Simulation summary

According to r²SCAN+rVV10, the reaction Si-H* + HfCp(OMe)3 → Si-Hf(C5H5)(OMe)2* + MeOH (HfCp(OMe)3 = (cyclopentadienyl)trimethoxohafnium) on Si(100)-(2×1):H with one H per dimer atom (lateral cell area: 1.18 nm²) has a length of the new Hf-Si bond in the product of 2.75 Å.